DFT results

We ran HSE on a selenium substitutional on nitrogen in wurtzite AlN (charge 0, spin 1/2, about Cs symmetry, nucleus: Al with 4 N at 1.90 to 1.92 Å and 1 Al at 2.64 Å, 2.64 Å from the atom with the most spin, mean of 2 alike) (remark: the isotropic part lacks core polarization) and found that its isotropic ²⁷Al hyperfine coupling a is 10.3 MHz and its axial ²⁷Al hyperfine coupling b (A∥ = a + 2b) is 9.16 MHz.
We ran HSE on hydrogen at an interstitial site neighboring a zirconium substitutional on aluminum in α-Al$_2$O$_3$ (charge +1, spin 1/2, about C1 symmetry, nucleus: Al with 6 O at 1.88 to 1.94 Å and 1 H at 1.95 Å, 1.95 Å from the atom with the most spin) (remark: this charge is never the stable one; the isotropic part lacks core polarization) and found that its isotropic ²⁷Al hyperfine coupling a is -14.2 MHz and its axial ²⁷Al hyperfine coupling b (A∥ = a + 2b) is 0.71 MHz.